Computed values

compound	space group	case	theory	remark	WF [eV]
(101) CaLa2Pd2 surface	P4/mbm	12.7 Å film	DFT-PBEsol	-	2.9
C14 TiZn2	P63/mmc	(10-10) surface, 4.3 Å film	DFT-HSE06	doubtful	4.0